HSE06 gives Al on Ge's site in rutile GeO2 [P42/mnm] (charge 0, spin 1/2, about Cs symmetry, nucleus: Ge with 6 O at 1.83 to 1.98 Å, 1.98 Å from the atom with the most spin) a ⁷³Ge quadrupolar coupling constant of 22.7 MHz, an EFG asymmetry (Vxx − Vyy)/Vzz of 0.33, a Voronoi spin population of the atom of -0.008 electrons, a net s-electron spin within the atom's projector augmented-wave sphere of -0.002 electrons, a Np↑ − Np↓ in the atom's PAW sphere of -0.007 electrons and an atomic d spin population ρd (PAW sphere) of -0.002 electrons.